Simulation summary

TiN [Fm-3m], free-standing 0.48 nm diameter [111] nanowire, 14 atoms per repeat, as Ti7N7; r²SCAN; broken-bond fraction of the ideal bulk-truncated structure (bulk bonds ≤ 2.54 Å): 43 %; fraction of atoms with CN < CN_bulk in the ideal bulk-truncated structure: 86 %
wurtzite AlN with In on 16.7% of the cation sites, stress-free, one quasi-random Al40In8N48 cell; HSE06 (remark: not checked against measurements); a-axis length: 3.173 Å; unit-cell parameter c: 5.097 Å
a-InGaZnO<sub>4</sub> (cooling rate 270 K/ps), Zn atom (bonded to 4 O at 1.89 to 2.11 Å) (the 2nd highest in coupling of 3 such), quenched, defect-free, sample ID 8; LAK on r2SCAN geometries (remark: such values missed their lab check; a learned potential made the glass); C_Q (e²qQ/h) of ⁶⁷Zn: 27.7 MHz
OH/H-terminated Si(100)-(2×1) (one of each per dimer, all OH on the same side of the row) after replacement of 2.5 OH per nm² by Cl, recoil ejection of Cl from the surface, single recoil event of 5.048 eV, Cl knocked outward at 0° to the surface normal, starting 0.16 Å below the highest atom, 1 Cl-Si bond to the substrate, 1.18 nm² supercell at 0 K; r2SCAN molecular dynamics; F<sub>restoring</sub> on Cl at t = 10.3 fs: 2.61 eV/Å; F<sub>restoring</sub> on Cl at t = 22.3 fs: 2.31 eV/Å; F<sub>restoring</sub> on Cl at t = 35.8 fs: 1.84 eV/Å; F<sub>restoring</sub> on Cl at t = 55.3 fs: 1.07 eV/Å; F<sub>restoring</sub> on Cl at t = 77.8 fs: 0.43 eV/Å
amorphous Al<sub>2</sub>O<sub>3</sub> with 7.2×10¹⁴ OH/cm², reaction Si(nPr)Cl3 → Si(nPr)Cl2* + Cl* (Si(nPr)Cl3 = trichloro(propyl)silane), supercell area of 1.11 nm²; optB88-vdW//r2SCAN+rVV10 (remark: r2SCAN+rVV10 missed its lab check on barriers; includes a surface proton's move; one patch of a glass that a learned potential made; the slab has a lower form); E<sub>a</sub> from the adsorbed state: 0.85 eV
aqueous cleavage of the Al-O bond of Al(OH)2(H2O)-OSi(OH)3 (a cluster model of a silicate of Al) by HO2⁻ (keeping its O-O bond), microsolvated by 3 extra waters, 1 mol/L etchant, metal binds the entering ligand first; r2SCAN-D4/SMD//B3LYP-D4 (remark: this method missed its lab check; the metal has fewer neighbors than in many solids, so may react far more easily than its film; the metal may hold too few waters; ωB97M-V's barriers on metals are below measured ones; forms with a further bridge, which can be much lower, were left out); maximum Gibbs energy rise from the reactants or any minimum to a later transition state at 25 °C: 55.9 kJ/mol; log10 of the per-bond transition state theory rate in s⁻¹ at 25 °C in 1 M etchant: 3.0
gas-phase formation of Ga(C<sub>2</sub>H<sub>5</sub>)<sub>2</sub>I and C<sub>2</sub>H<sub>6</sub> from Ga(C<sub>2</sub>H<sub>5</sub>)<sub>3</sub> and HI by protonolysis; PBE0-D3(BJ)//ωB97X-D3(BJ); heat of reaction ΔH at 298 K: -173.9 kJ/mol
Al(N(CH<sub>3</sub>)<sub>2</sub>)3 adsorbed on a (110)-oriented, aluminum-terminated Al<sub>3</sub>Ta substrate; detailed balance with unit sticking on rev-vdW-DF2 (remark: this method missed its lab check on binding energies); log10 of the thermal desorption rate constant k<sub>des</sub> in s⁻¹ at 200 °C: -10.9; log10 of the thermal desorption rate constant k<sub>des</sub> in s⁻¹ at 300 °C: -5.6; log10 of the thermal desorption rate constant k<sub>des</sub> in s⁻¹ at 400 °C: -1.8
reaction H2* → 2 H* on Ir(111) precovered with 1.2 (MeCp) per nm², A = 1.61 nm²; RPBE//rev-vdW-DF2 (remark: a stray imaginary mode, so a lower structure may lie near; the saddle is mainly another motion than the bond's breaking; the clean surface's cell may differ in width; the clean surface's value is doubtful); difference in gas-referenced transition-state energy between the covered and clean surfaces (covered − clean): 0.07 eV
L21 Ni<sub>2</sub>ZrAl, orientation-averaged, single crystal, diffuse surface scattering (p = 0); RPBE + a Boltzmann size-effect model (remark: not checked against measurements; its bulk resistivity comes from a calculation that missed its lab check; the lattice has imaginary phonons at 295 K in one or more functionals); 295 K resistivity of a 5 nm-thick film: 70.1 micro-ohm cm; 295 K resistivity of a 10 nm-thick film: 64.4 micro-ohm cm; 295 K resistivity of a 20 nm-thick film: 61.7 micro-ohm cm; 295 K resistivity of a 50 nm-thick film: 60.2 micro-ohm cm
a free-standing (101) film of 6 cation layers cut from tetragonal (P42/nmc) HfO2, indexed on a 3.6 × 3.6 × 5.2 Å cell, bare, doped with 2 N for O and 1 O vacancy per 45 Å² cell, dopants in the middle layers; one-shot HSE06 on r2SCAN+rVV10 orbitals and geometries (remark: not checked against measurements; the doped film is only metastable; the k-mesh can miss a band edge); ionisation energy on the higher-vacuum-level side: 7.49 eV; IP (surface with the lower vacuum level): 7.15 eV; EA (higher-vacuum-level surface): 2.42 eV; electron affinity χ at the face with the lower vacuum level: 2.08 eV; computed E<sub>g</sub> (counting any surface states): 5.07 eV
amorphous In-Ga-Zn oxide (In:Ga:Zn = 3:2:1); TASK (remark: a learned potential made the glass; not checked against measurements); average conduction-band electron effective mass: 0.277 m_0
gas-phase ion-pair formation e⁻ + Ga(iPr)3 → Ga(iPr)2⁺ + iPr⁻ + e⁻; PBE0-D3(BJ)//ωB97X-D3(BJ) (remark: not checked against measurements); thermochemical threshold at 0 K: 8.64 eV
B3 (zinc blende) Al<sub>0.67</sub>Sc<sub>0.33</sub>N containing 18.8 at.% substitutional Be (cation-site basis) and 6.25% compensating V_N (N-site basis), zero external stress, random alloy modelled by one Al<sub>23</sub>Sc<sub>16</sub>Be<sub>9</sub>N<sub>45</sub> SQS; HSE06 on r2SCAN+rVV10 geometries (remark: not checked against measurements); valence-band maximum relative to that of the wurtzite phase, aligned at the anions: -0.18 eV; ΔE<sub>c</sub> relative to wurtzite (anion-aligned): -0.37 eV
aqueous cleavage of the B-O bond of [B(OH)3-OSiH3]⁻ (a cluster model of borosilicate glass) by water, 3 further explicit waters, in pure water, dissociative path; ωB97M-V/C-PCM//B3LYP-D4 (remark: this method missed its lab check); maximum Gibbs energy rise from the reactants or any minimum to a later transition state at 25 °C: 39.0 kJ/mol; decadic logarithm of the Eyring–Polanyi rate per bond in s⁻¹ at 25 °C in neat water: 6.0
an adatom of Sb on free-standing monolayer 1T-SnSe2; r2SCAN+rVV10 (remark: depends on the cell's size; not checked against measurements); binding energy of the free neutral atom to the sheet (positive if bound): 1.79 eV
gaseous SnH3Et, name: ethyltrihydridotin; CCSD(T)//ωB97X-D3(BJ) (remark: not checked against measurements; the ion is at best metastable); adiabatic electron affinity: -0.61 eV; vertical electron detachment energy of the anion: 0.79 eV
an adlayer of NO on Si-terminated TaSi2(10-12), 1.53 nm² cell; rev-vdW-DF2 (remark: the surface itself rearranges; at best metastable in rev-vdW-DF2); work function Φ at 5.2 nm⁻²: 5.55 eV; Bader net charge per adsorbed species (mean) at 5.2/nm²: -1.74 e; work function Φ at 6.5 nm⁻²: 5.98 eV; Bader net charge per adsorbed species (mean) at 6.5/nm²: -1.84 e; work function Φ at 9.2 nm⁻²: 5.97 eV; Bader net charge per adsorbed species (mean) at 9.2/nm²: -1.66 e
MoOCl<sub>4</sub> + AlI<sub>3</sub> → MoOCl<sub>3</sub>I + AlClI<sub>2</sub> (gas-phase ligand exchange); transition-state theory with Eckart tunneling on ωB97M-V//ωB97X-D3(BJ) (remark: not checked against measurements; part of the path wasn't followed, so the barrier may be higher; overstated, as the saddle lies below the reactants); log10 of the reaction efficiency k/k<sub>coll</sub> at 100 °C in the high-pressure limit: -0.7; log10 of the reaction efficiency k/k<sub>coll</sub> at 200 °C in the high-pressure limit: -1.8; log10 of the reaction efficiency k/k<sub>coll</sub> at 300 °C in the high-pressure limit: -2.5; log10 of the reaction efficiency k/k<sub>coll</sub> at 400 °C in the high-pressure limit: -3.0
gas-phase reaction Ir(Me-amd)(C2H4)2 → Ir(C2H4)2 + Me-amd, Me-amd: N,N'-dimethylacetamidinato; ωB97M(2)//PBE0-D3(BJ) (remark: not checked against measurements; far from the other functionals); bond dissociation enthalpy, ΔH_298: 364.0 kJ/mol
amorphous InGaZnO_x (In/Ga/Zn molar ratio 3/1/2), Zn atom (bonded to 4 O; 3.44 Å from the defect) at an O vacancy (charge +2; the missing O was bonded to 2 In and 1 Ga; nearest metals In at 2.3 Å, In at 2.4 Å, Ga at 2.6 Å, Zn at 3.4 Å and Ga at 3.5 Å); r²SCAN (remark: such values missed their lab check; a learned potential made the glass); C_Q (e²qQ/h) of ⁶⁷Zn: 23.6 MHz; EFG asymmetry parameter η: 0.55
bare Mo(110), reaction [C4H9S]* + MoCp2H2 → H* + [C4H9S]MoH(C5H5)2* (MoCp2H2 = bis(cyclopentadienyl)dihydridomolybdenum) at a full inhibitor layer of butanethiol (bound by BuSH → C4H9S* + ½ H2; 5.9 per nm²), less one molecule per cell,, 1.54 nm² cell, gas at 10 Pa; transition-state theory on r2SCAN+rVV10 (remark: not checked against measurements; from a constrained structure, not a true saddle; the product can fall back, so it assumes a further step that takes 1 s; the top may be a constrained point on the way into the layer; with estimated vibrations); log10 of the net rate per site in s⁻¹ at 150 °C, for this reaction in the absence of competing ones: -9.0; log10 of the net rate per site in s⁻¹ at 250 °C, for this reaction in the absence of competing ones: -9.6; log10 of the net rate per site in s⁻¹ at 350 °C, for this reaction in the absence of competing ones: -10.3
substitutional carbon defect (C_Si) near the SiO<sub>2</sub>-on-SiC interface (4H polytype, (1-100) plane), 1.1 Å into the 4H-SiC from interface 1, at a site bonded to 3 C + 1 O; HSE06 (remark: one site in one model; one charge is only metastable; this method missed its lab check); trap energy E<sub>T</sub> − E<sub>V</sub> for the 0/-1 transition, with respect to the a-SiO<sub>2</sub> valence band: 5.82 eV; trap depth below the conduction band of amorphous SiO<sub>2</sub>, 0/-1 transition: 1.65 eV; E<sub>t</sub> − E<sub>v</sub> (0/-2), 4H-SiC: 3.51 eV; thermodynamic charge-transition level ε(0/-2) below the conduction-band minimum of 4H-SiC: -0.37 eV; trap energy E<sub>T</sub> − E<sub>V</sub> for the 0/-2 transition, with respect to the a-SiO<sub>2</sub> valence band: 5.66 eV; trap depth below the conduction band of amorphous SiO<sub>2</sub>, 0/-2 transition: 1.82 eV
reaction tmeda* → CH3N(CH3)CH2CHN(CH3)CH3* + H* on Al/Co-terminated CoAl(110), tmeda: tetramethylethylenediamine; r2SCAN+rVV10//rev-vdW-DF2 (remark: not checked against measurements; the slab's lower magnetic state isn't used); reaction energy for separately adsorbed reactants and products: -0.80 eV
the reaction AlH3Cl* → AlH2Cl* + H* on Al-terminated Al3Ti(110); harmonic transition-state theory on rev-vdW-DF2 (remark: this method missed its lab check on barriers; the saddle is mainly another motion than the bond's breaking); 200 °C forward rate constant, log10(k/s⁻¹): 11.1; 300 °C forward rate constant, log10(k/s⁻¹): 11.4; 400 °C forward rate constant, log10(k/s⁻¹): 11.6; log10 of the reverse rate constant in s⁻¹ at 300 °C, per site at unit coverages: 10.8
CH<sub>2</sub>F<sub>2</sub> adsorbed on hydroxylated α-quartz SiO<sub>2</sub>(0001) with 9.7 geminal OH groups per nm², associative (non-dissociative) adsorption at 0.70 nm⁻²; RPBE-D3//r2SCAN+rVV10 (remark: the same calculation in r2SCAN+rVV10 missed its lab check); adsorption energy E<sub>ads</sub> (negative = exothermic): -0.17 eV
hydroxylated ZrO<sub>2</sub>(-111) in the monoclinic phase, with 4.5 bridging OH/nm², H2 adsorbed on a full inhibitor layer of butanethiol (bound by BuSH + OH* → C4H9S* + H2O; 3.0 per nm²), supercell area of 1.33 nm²; r2SCAN+rVV10 (remark: this method missed its lab check on layers' densities and losses; the reference surface relaxed to a lower form); adsorption energy for molecular (undissociated) adsorption, negative if favourable: -0.11 eV
the aqueous conversion of [Co(NH3)2(H2O)4]²⁺ (octahedral, quartet) to [Co(NH3)2(H2O)3]²⁺ (trigonal bipyramidal, quartet), balanced by liquid water; ωB97M-V/SMD//B3LYP-D4 with no outer waters (remark: not checked against measurements); standard Gibbs energy change (ΔG°, 25 °C): 10.0 kJ/mol
the reaction MoNCl3* → MoCl3* + N* on Mo/N-terminated β-Mo2N(001); harmonic transition-state theory on RPBE//rev-vdW-DF2 (remark: a lower path, on which other bonds change too, may exist; a much lower path may exist); 200 °C forward rate constant, log10(k/s⁻¹): -8.1; 300 °C forward rate constant, log10(k/s⁻¹): -4.3; 400 °C forward rate constant, log10(k/s⁻¹): -1.7; log10 of the reverse rate constant in s⁻¹ at 300 °C, per site at unit coverages: -0.2
an extra Rh atom in amorphous SiO2, charge 0, mean over cells' lowest sites; r²SCAN (remark: not checked against measurements; a learned potential made the glass); heat of solution relative to bulk Rh: 3.77 eV; solution energy relative to a free Rh atom: -1.63 eV
Si2ON2 [Cmc21], interstitial F; r²SCAN; shortest F–Si separation, defect charge -1: 1.76 Å
the aqueous cleavage of the Zn-O bond of Zn(OH)(H2O)2-OSn(OH)3 (a cluster model of an oxide of In, Ga, Zn or Sn, such as IGZO or ITO) by HF2⁻, 3 further explicit waters, etchant at 1 mol/L, a path on which the metal first binds the new group; r2SCAN-D4/SMD//B3LYP-D4 (remark: this method missed its lab check; includes the metal's uptake of water; the metal may hold too few waters; forms with a further bridge, which can be much lower, were left out); G<sub>rel</sub> of the reactant complex (RC) at 25 °C, with the infinitely separated reactants set to zero: -107.3 kJ/mol; free energy of the Zn–F bond-forming transition state TS1 relative to the isolated reactants at 25 °C: -99.7 kJ/mol; relative free energy ΔG of IM1 at 25 °C (bond still intact, new ligand other than water at the metal centre, separated reactants taken as zero): -127.5 kJ/mol; Gibbs energy of the Zn–F bond-forming transition state (TS2) at 25 °C measured from the reactants at infinite separation: -111.1 kJ/mol; free energy of intermediate 2, with the bond unbroken and a new non-aqua ligand on the metal centre, relative to the isolated reactants at 25 °C: -123.6 kJ/mol; Gibbs free energy of TS3 (Zn-O bond cleavage) relative to the separated reactants at 25 °C: -93.2 kJ/mol